[r2SCAN+rVV10] laitakarite (Bi4Se3) [R-3m]: occupation n_6s per Bi atom = 1.9, mean energy of the filled bismuth 6s states measured from the Fermi level = -10.83 eV, occupation n_6p per Bi atom = 2.7, occupation n_4p per Se atom = 4.5, mean energy of the filled selenium 4p states measured from the Fermi level = -3.34 eV
[r2SCAN+rVV10] C14H18Br2N2Pd [P-1]: computed electronic band gap = 2.47 eV